Calculated properties

amorphous In-Ga-Zn oxide (In:Ga:Zn = 2:1:2), O atom (neighbours Zn at 1.93 Å (which has 5 O), Zn at 1.95 Å (4 O), Zn at 1.97 Å (4 O)), defect-free, quenched sample 4
functional: HSE06 ΔSCF on r2SCAN geometries
remark: not checked against measurements; a learned potential made the glass
O 1s core-level binding energy shift relative to the O average in the defect-free film: 0.00 eV

HfO2/nitrided SiO2 on Si(001), O atom (bonded to 2 Si at 1.66 to 1.87 Å with an angle of 118°; 2.8 Å from the defect's centre; 1.3 Å into the amorphous SiO2 from the Si/SiO2 interface at the channel's upper face) at a Si dangling bond (backed by three Si) (charge -1; 0.5 Å into the Si from the Si/SiO2 interface at the channel's upper face) in a stack
functional: HSE06 ΔSCF
remark: atoms' shifts narrowly missed their lab check; one small model of the interface
O 1s XPS chemical shift from the mean line inside the amorphous SiO$_2$ on the top face of the channel in the defect-free stack: -2.56 eV

monoclinic HfO$_2$(-111) hydroxylated to 2.3 bridged and 2.3 terminal OH groups/nm², O atom (bonded to C and Hf, and to Hf of the surface) of intact adsorbed Hf(MeCp)2Me(OMe), θ = 0.76 nm⁻²
functional: PBEsol ΔSCF on r2SCAN+rVV10 geometries
remark: not checked against measurements
core-level O 1s binding-energy shift (relative to O bonded to C and Hf in gaseous Hf(MeCp)2Me(OMe)): 0.06 eV

amorphous mixed oxide of indium, gallium and zinc in the atomic proportions 1:1:2, O atom (neighbours Ga at 1.85 Å (which has 4 O), In at 2.08 Å (5 O), In at 2.19 Å (4 O); 3.57 Å from the defect) at an O vacancy (charge 0; the missing O was bonded to 1 In, 1 Ga and 2 Zn; nearest metals Zn at 1.6 Å, In at 1.9 Å, Zn at 2.3 Å, Ga at 2.5 Å and Zn at 3.2 Å)
functional: LAK ΔSCF on r2SCAN geometries
remark: not checked against measurements; a learned potential made the glass; it may ionize in a larger cell; includes a lasting rearrangement of the glass
O 1s core-level binding energy shift relative to the O average in the defect-free film: -0.22 eV